Calculated properties

Task: estimate the r2SCAN+U result for CoRuF₆ (space group R3̄, No. 148).
Answer: constant-volume specific heat capacity at 298 K 0.601 J/g·K